{"compound": "non-crystalline HfO2 carrying 6.7 OH per nm² of surface", "system": "Cl atom (in C2H6ClSi; bonded to Si; accepting an H bond from O) of reacted SiMe2Cl2 (split into C2H6ClSi (on O) and Cl (on Hf)), surface concentration Γ = 0.84 nm⁻²", "method": "HSE06 ΔSCF on r²SCAN+rVV10 geometries", "remark": "its lab check passed, but had no case like this; one small patch, and a learned potential made the glass; other products may be lower", "Cl 2p3/2 binding energy (referenced to the vacuum level of the adsorbate-free surface, calibrated to one measured line) [eV]": 204.30}
{"compound": "bare Pd(111)", "system": "Cl atom (bonded to 3 Pd of the surface) of the adsorbed product of the step TiCl4 → TiCl3* + Cl*, coverage 0.95 per nm²", "method": "PBEsol ΔSCF on r²SCAN+rVV10 geometries", "remark": "its lab check passed, but had no case like this; the product may have lower forms", "Cl 2p3/2 BE (vs. EF, one-point calibration to experiment) [eV]": 198.12}
{"compound": "clean In0.5Ga0.5As(110) surface", "system": "Cl atom (in Cl3Si; bonded to Si; one of 3 alike) of reacted SiCl4 (split into Cl3Si (on As) and Cl (on Ga)), surface concentration Γ = 0.69 nm⁻²", "method": "PBEsol ΔSCF on r²SCAN+rVV10 geometries", "remark": "its lab check passed, but had no case like this; the alloy is an ordered stand-in; other products may be lower", "Cl 2p3/2 binding energy (referenced to the vacuum level of the adsorbate-free surface, calibrated to one measured line) [eV]": 204.79}
{"compound": "bare C54-TiSi2(001)", "system": "Cl atom (in Cl2MoO; bonded to Mo, and to Ti of the surface; Cl-Mo 2.41 Å, Cl-surface Ti 2.46 Å) of reacted MoOCl4 (split into Cl2Mo (on Si and Ti), O (on Si and Ti) and 2 × Cl (on Ti)), coverage 0.64 per nm²", "method": "RPBE ΔSCF on r²SCAN+rVV10 geometries", "remark": "its lab check passed, but had no case like this; the thin slab distorts; the surface is metastable, as it has a lower form; other products may be lower", "Cl 2p3/2 BE (vs. EF, one-point calibration to experiment) [eV]": 198.99}
{"compound": "AlN(0001), with OH on three in four of the top Al atoms and H2O on the rest", "system": "Cl atom (bonded to Mo; one of 2 alike) of intact adsorbed MoO2Cl2, coverage 1.00 per nm²", "method": "r²SCAN ΔSCF on r²SCAN+rVV10 geometries", "remark": "its lab check passed, but had no case like this; the slab has an unscreened polarization field; the surface is metastable, as it has a lower form; the slab's own field lowers the top's lines by roughly 0.55 eV against the substrate's; less sure, as electrons probably drifted into a level that the hole pulls down", "Cl 2p3/2 binding energy (referenced to the vacuum level of the adsorbate-free surface, calibrated to one measured line) [eV]": 203.85}
{"compound": "bare Pt(111) surface", "system": "Cl atom (bonded to 3 Pt of the surface) of the adsorbed product of the step TaCl5 → TaCl4* + Cl*, surface concentration Γ = 0.94 nm⁻²", "method": "PBEsol ΔSCF on r²SCAN+rVV10 geometries", "remark": "its lab check passed, but had no case like this; the program warned about the relaxation's electronic state; the product may have lower forms", "Cl 2p3/2 BE (vs. EF, one-point calibration to experiment) [eV]": 198.54}
{"compound": "bare Cu(111) surface", "system": "Cl atom (bonded to 3 Cu of the surface; one of 2 alike) of the adsorbed product of the step WCl4* → WCl3* + Cl* (earlier: WCl5 dissociates at its bond to Cl), surface concentration Γ = 1.14 nm⁻²", "method": "RPBE ΔSCF on r²SCAN+rVV10 geometries", "remark": "its lab check passed, but had no case like this; the product may have lower forms", "Cl 2p3/2 BE (vs. EF, one-point calibration to experiment) [eV]": 198.34}
{"compound": "bare Ir(111) surface", "system": "Cl atom (bonded to Si) of intact adsorbed SiMe2Cl2, surface concentration Γ = 0.98 nm⁻²", "method": "RPBE ΔSCF on r²SCAN+rVV10 geometries", "remark": "its lab check passed, but had no case like this; at best metastable, as a reacted form is lower; the hole is probably overscreened in this small cell; a charge-transfer final state, so the main line may lie higher", "Cl 2p3/2 BE (vs. EF, one-point calibration to experiment) [eV]": 199.87}
{"compound": "bare W(110) surface", "system": "Cl atom (bonded to 3 W of the surface) of the adsorbed product of the step AlCl3 → AlCl2* + Cl*, surface concentration Γ = 0.88 nm⁻²", "method": "PBEsol ΔSCF on r²SCAN+rVV10 geometries", "remark": "its lab check passed, but had no case like this; the product may have lower forms", "Cl 2p3/2 BE (vs. EF, one-point calibration to experiment) [eV]": 199.66}
{"compound": "bare Ni(111) surface", "system": "Cl atom (bonded to 3 Ni of the surface) of reacted MoO2Cl2 (split into ClMoO2 (on Ni) and Cl (on Ni)), surface concentration Γ = 1.20 nm⁻²", "method": "PBEsol ΔSCF on r²SCAN+rVV10 geometries", "remark": "its lab check passed, but had no case like this; other products may be lower", "Cl 2p3/2 BE (vs. EF, one-point calibration to experiment) [eV]": 198.61}
{"compound": "pristine (0001) facet of α-phase Al2O3", "system": "Cl atom (in Cl3Si; bonded to Si, and to Al of the surface; one of 2 alike) of the adsorbed product of the step SiCl3* → SiCl2* + Cl* (earlier: Si2Cl6 dissociates at its bond to SiCl3; SiCl3 = trichlorosilyl), surface concentration Γ = 0.73 nm⁻²", "method": "HSE06 ΔSCF on r²SCAN+rVV10 geometries", "remark": "its lab check passed, but had no case like this; the product may have lower forms", "Cl 2p3/2 binding energy (referenced to the vacuum level of the adsorbate-free surface, calibrated to one measured line) [eV]": 204.31}
{"compound": "bare Ta(110) surface", "system": "Cl atom (in ClSi; bonded to Si) of reacted SiCl4 (split into ClSi (on Ta) and 3 × Cl (on Ta)), surface concentration Γ = 0.81 nm⁻²", "method": "RPBE ΔSCF on r²SCAN+rVV10 geometries", "remark": "its lab check passed, but had no case like this; other products may be lower", "Cl 2p3/2 BE (vs. EF, one-point calibration to experiment) [eV]": 198.92}